Ca2VN3 (C2/c, #15)
functional: r²SCAN+rVV10 with independent particles and HSE06's gap, at long wavelengths
IPA birefringence Δn(0) in the static limit: 0.076
long-wavelength refractive index (IPA): 2.52

CaNH (R3m, #160)
functional: GGA-PBEsol
total magnetic moment per atom: 0.0 μB per atom

CsAuS2 (P4/mbm, #127)
functional: r²SCAN
calculated electronic band gap: 1.3 eV

LaCuGa3 (I4mm, #107)
functional: r²SCAN
calculated density: 7.18 g/cm3
energy above the convex hull of competing phases: -33 meV/atom
crystal binding energy relative to isolated atoms: 3.88 eV per atom
total DOS at the Fermi energy: 0.30 per eV per atom

CaAsO2Cl (P21/m)
functional: r²SCAN
calculated E_P at the smallest direct gap: 0.26 eV

Ba2AuTl (Fm-3m, #225)
functional: r²SCAN
average volume per atom: 35 Å³/atom

LaMgZn (P-62m)
functional: GGA-PBEsol
total magnetic moment per atom: 0.0 μB per atom

MnPd2H (I-4m2, #119)
functional: r²SCAN
formation energy per atom: -0.3 eV per atom

LiCu5Be(BF4)F12 (P1, #1)
functional: r²SCAN+rVV10
formation energy per atom: -2.4 eV per atom

Zn6SiO8 (P-42m)
functional: HSE
formation energy per atom: -1.8 eV per atom

Ba4Pd3Si5 (Pmm2, #25)
functional: r²SCAN
average volume per atom: 26 Å³/atom

AgI2 (R-3m, #166)
functional: HSE
calculated electronic band gap: 1.1 eV